Calculated properties

crystal  space group  system  functional  remark  formation enthalpy [eV atom⁻¹]  experiment
In₂SeS  P6₃mc, #186  -  MACE-MPA-0+D3(BJ) (machine-learned potential)  -  -0.55  -
BiCs₃SbBr₉  P3m1, #156  -  AM05  doubtful: it includes the strain energy of another functional's geometry  -1.27  -
potassium lead tribromide  Amm2, #38  -  DFT (PBE)  doubtful: it includes the strain energy of another functional's geometry  -1.34  -
HYO₂  Pmn2₁, #31  -  rSCAN  doubtful: it includes the strain energy of another functional's geometry  -2.86  -
SrBaF₂I₂  P2₁/m, #11  -  SevenNet-0 (machine-learned potential)  -  -2.91  -
W₂Nb₂SSe₇  Pm, #6  -  PBE+D3(BJ)  -  -0.73  -
HfZr₅N₈ (hafnium zirconium nitride)  R3̄m, #166  -  DFT (PBEsol)  doubtful  -1.69  -
Ag6AsPS6  R3  -  PET-OMat-S (machine-learned potential)  doubtful: it relaxed to a cell whose proportions differ from the given one's by over 8%  -0.11  -
TlIn₂P₃ (thallium indium phosphide)  P3m1, #156  -  DFT (PBEsol)  -  -0.07  -
NiIrCoRuSi₈  P2/m, #10  -  PET-OMat-S (machine-learned potential)  -  -0.40  -
Tl2O  R-3m  sheet, 1 layer  PBE+D3(BJ)  doubtful  -0.48  -
PdHg2Al  Pm  -  DFT (r2SCAN)  doubtful: it includes the strain energy of another functional's geometry  -0.16  -
KPbP (potassium lead phosphide)  Imma, #74  -  DFT (PBE)  -  -0.06  -
4H-silicon carbide  P6₃mc, #186  -  PBE+D3  doubtful: it includes the strain energy of another functional's geometry  -0.26  formation enthalpy = -66.6 kJ/mol (4H)
In₂GaAlAs₄ (indium gallium aluminum arsenide)  Cm, #8  -  DFT (PBEsol)  -  -0.27  -
δ-Al₃Ni₂  -  -  DFT (PBEsol)  doubtful: it includes the strain energy of another functional's geometry  -0.62  formation enthalpy = -67.5 kcal/mol (298 K)